Computed values

ordered In0.5Al0.5P(120) slab (space group Pna2_1, No. 33); r2SCAN meta-GGA; ionisation energy: 5.67 eV
MnTaN2 (space group Cmcm, No. 63); r2SCAN meta-GGA; V/N: 10.3 A^3/atom
paraelectric antimony sulfoiodide (space group Pnma, No. 62), Sn substitutional on Sb; r2SCAN+rVV10, against HSE06's band edges; donor level below the CBM: 1.58 eV; acceptor charge transition level referenced to the VBM: 0.71 eV; depth of the defect's deepest level from the nearer band edge: 0.71 eV
Mg8MoCd7Sn15BAs32 (space group P1, No. 1); r2SCAN+rVV10; G: 25 GPa; E: 65 GPa
Zr2Pd2CuAu3 (space group P2_1/m, No. 11); r2SCAN meta-GGA; crystallographic density D_x: 12.92 g cm⁻³; cohesive energy: 4.82 eV/atom; Fermi-level density of states: 0.451 per eV per atom
delta-tungsten trioxide; DD-RSH-CAM with spin-orbit coupling; calculated DD-RSH-CAM minimum direct gap minus fundamental gap: 0.00 eV
FePd7 (space group I4/mmm, No. 139); r2SCAN meta-GGA; formation energy per atom: -0.11 eV/atom
Fe2Co3P (space group P-3m1); r2SCAN meta-GGA; V/N: 11.2 A^3/atom